Calculated properties

interstitial H at the Σ3 (112)[1-10] symmetric tilt grain boundary in diamond-cubic Si (q = 0, areal solute density of 1 per 1.45 nm²) was studied in r2SCAN (remark: not checked against measurements), where its segregation energy at the most stable site, relative to an interstitial site in bulk Si (negative = favorable segregation) equals -0.69 eV.